Calculations on La3GaO in R-3m with DFT (LDA) yield a density of states within about 0.4 eV of the Fermi energy of 0.615 states/eV per atom.
Calculations on Sc₅Co₄Ga in No. 123 with hybrid DFT (HSE06) yield a calculated VBM–CBM gap of 0.00 eV.
With TM, we obtain for the (100) surface of TiIr2 in Cmmm (7.7 Å film) a density of states within about 0.2 eV of the Fermi energy of 0.875 states/eV per atom.
Calculations on the RhPd(11-20) surface in No. 156 (8.1 Å film) with rev-vdW-DF2 yield a calculated VBM–CBM gap of 0.00 eV.
With DFT (r2SCAN), we obtain for BaCu₄P₂ in No. 12 a density of states within about 0.2 eV of the Fermi energy of 0.356 states/eV per atom.
With HISS, we obtain for the LiPoO₂Br(001) surface in No. 11 (14.3 Å film) an ionisation energy of 6.87 eV.
With SevenNet-0 (machine-learned potential), we obtain for Rh₂Co₃ in No. 139 a C44 of 106.4 GPa, a ν_VRH of 0.369, a polycrystalline longitudinal elastic wave velocity vl of 5.574 km s⁻¹, a transverse elastic wave velocity in the polycrystal of 2.542 km s⁻¹ and a Debye temperature from elastic constants of 370.7 K.
Calculations on a neutral Y vacancy (V_Y) in Y₂Ir₃Ga in No. 166 (24-atom cell) with DFT (r2SCAN) yield an average nearest-neighbor outward relaxation at the defect site of -0.042 Å and a largest atomic shift in the host crystal of 0.618 Å.